Σ9 (114)[1-10] symmetric tilt grain boundary in fluorite CoSi2
functional: PBEsol
remark: not checked against measurements; may include another fault beside the boundary; a lower structure may exist
work of separation, W_sep: 3.52 J m-2

Ge(110), with one H on each top Ge atom, etch step (*Ge)(*GeH)GeF2 + HF(g) → (*Ge)GeF3 + *GeH2 (HF breaking the Ge-Ge chain bond; once the site has reacted with 1 HF), 1.36 nm² cell
functional: RPBE//r2SCAN+rVV10
remark: not checked against measurements
reactant adsorption energy (negative if bound): -0.16 eV
ΔE (separated reactants → product): 0.61 eV